Formula & Symmetry & Case & Functional & Result \\
\hline
fluorite-type RaF₂ & - & - & HSE06, on the structure from r2SCAN+rVV10 & ε∞ (HSE06) 2.25 \\
Ba₄SI₃ & #166 & - & r²SCAN & atomic volume 40 Å³/atom \\
LiCrBr₄ & #13 & - & HSE & computed bandgap energy 2.9 eV \\
Li₄Nb₂O₅ & #65 & (110) face & r²SCAN & valence band maximum below the vacuum level 2.6 eV \\